formula, system, theory, remark, lower limit of log10(uptake rate on Cu(111) / uptake rate on hydroxylated SiC) at 150 °C, lower limit of log10(uptake rate on Cu(111) / uptake rate on hydroxylated SiC) at 250 °C, lower limit of log10(uptake rate on Cu(111) / uptake rate on hydroxylated SiC) at 350 °C, upper bound on log₁₀(r_Cu(111)/r_SiC) for hydroxylated SiC at 150 °C, upper bound on log₁₀(r_Cu(111)/r_SiC) for hydroxylated SiC at 250 °C, upper bound on log₁₀(r_Cu(111)/r_SiC) for hydroxylated SiC at 350 °C
"bare Cu(111) versus 4H-SiC(0001), with one OH on each top Si atom", "initial uptake of methoxo(methyl)bis(methylcyclopentadienyl)hafnium with no inhibitor, partial pressure of the precursor: 10 Pa", transition-state theory on optB88-vdW//r2SCAN+rVV10 (no better than guessing on published processes), "r2SCAN+rVV10 missed its lab check on sticking probabilities; first steps on ideal surfaces, not a film's selectivity; the limits are for a further step that takes 1 s or no time; this approach missed its lab check on selectivity; uptake on Cu(111) may be too high; uptake on hydroxylated SiC may be too low", 0.7, 0.8, 0.8, 8.9, 7.4, 6.4